Formula; Space group; System; Functional; Remark; Result
trigonal Hf₄Ga₂GeC; P3̄m1, #164; -; r2SCAN; -; "density 11.02 g/cm³; mean distance to the nearest neighbour 2.628 Å; lattice constant a 3.231 Å; lattice constant c 15.64 Å; mean distance from the Hf site to its first shell of neighbours 2.885 Å"
orthorhombic Mn₇Ni; Pmmm, #47; under biaxial strain of +3% in the (001) plane; r2SCAN; doubtful; "density of states within about 0.2 eV of the Fermi level 0.973 states/eV per atom; spin polarisation near the Fermi level -11.02 %; largest spin moment on one atom 2.926 μB"